DFT results

Compound & System & Theory & Remark & Result \\
\hline
gallium dangling bond bonded to three N with Si substituted for the gallium atom, near the interface of Si$_3$N$_4$ on the polar faces of Al$_{0.25}$Ga$_{0.75}$N & 0.6 Å inside Al$_{0.25}$Ga$_{0.75}$N from interface 1, where its (0001) metal face meets Si$_3$N$_4$ & HISS & one site in one model; the defect moves or rebonds away from this site; the same calculation in HSE06 missed its lab check & thermodynamic charge transition level ε(+2/+1) referenced to the Al$_{0.25}$Ga$_{0.75}$N valence band maximum 2.81 eV \\
Ga vacancy near the SiO$_2$/Al$_{0.25}$Ga$_{0.75}$N interface, polar faces & Al$_{0.25}$Ga$_{0.75}$N side of interface 2, the N-face (000$\bar{1}$) of Al$_{0.25}$Ga$_{0.75}$N facing SiO$_2$, 1.2 Å in, 4 N neighbours & HSE & one site in one model; a metastable level; the defect moves or rebonds away from this site; includes a wider rearrangement of the stack; not converged with the cell's size; this method missed its lab check & thermodynamic charge transition level ε(+2/-1) referenced to the Al$_{0.25}$Ga$_{0.75}$N valence band maximum 1.97 eV; thermodynamic charge transition level ε(0/-1) referenced to the Al$_{0.25}$Ga$_{0.75}$N valence band maximum 2.03 eV; conduction band minimum of Al$_{0.25}$Ga$_{0.75}$N minus the (0/-1) charge transition level 1.69 eV; Fermi level above the amorphous SiO$_2$ VBM at which charge states 0 and -1 have equal formation energy 2.91 eV; thermodynamic transition level (0/-1), energy below the conduction band minimum of amorphous SiO$_2$ 4.56 eV \\
near-interface N vacancy in Al$_2$O$_3$/Al$_{0.25}$Ga$_{0.75}$N(0001) & Ga-face Al$_{0.25}$Ga$_{0.75}$N(0001)/Al$_2$O$_3$, interface no. 1, 1.5 Å on the Al$_{0.25}$Ga$_{0.75}$N side & HISS & one site in one model; the defect moves or rebonds away from this site; a lower state of another sort isn't counted; the same calculation in HSE06 missed its lab check & thermodynamic charge transition level ε(+3/+1) referenced to the Al$_{0.25}$Ga$_{0.75}$N valence band maximum 2.09 eV \\